Within r2SCAN on r2SCAN+rVV10 geometries, a surface Mo atom (bonded to H and 10 Mo; level with the adsorbate-free surface's top heavy atom; one of 2 alike) beside reacted H2 (split into 2 × H (on Mo)) on bare (110)-oriented molybdenum surface (areal coverage of 0.89 per square nanometer) (remark: other products may be lower) is found to have a net Bader charge of the molybdenum atom in the ground state of 0.10 e and a Bader charge of Mo with the core hole (hole charge included) of -0.34 e.